Simulation summary

| crystal | symmetry | theory | result | measured |
|---|---|---|---|---|
| Sr3W2N6 | I4/mmm, no. 139 | DFT (r2SCAN) | Sr 4d partial density of states at the Fermi level per eV per Sr atom 0.023; W 5d partial density of states at the Fermi level per eV per W atom 0.083; N 2p partial density of states at the Fermi level per eV per N atom 0.14 | - |
| LaInGe | Cmcm, no. 63 | DFT (r2SCAN) | g(E_F) 0.30 per eV per atom | - |
| Y3PtSi3 | C2/m, no. 12 | DFT (r2SCAN) | interband ε_2 at 0.5 eV 43; interband ε_2 at 0.75 eV 42; interband ε_2 at 1 eV 25; interband ε_2 at 1.25 eV 16; interband ε_2 at 1.5 eV 14; interband ε_2 at 2 eV 14 | - |
| CaAl4O7 | Pmn2_1, no. 31 | r²SCAN shifted to the HSE06 gap | n_a(589 nm) 1.61; refractive index n_b at 589 nm 1.61; c-axis refractive index at 589 nm 1.60 | CaAl4O7 (C2/c): refractive index 1.64 (single crystal, approximate, 0.4% Nd) |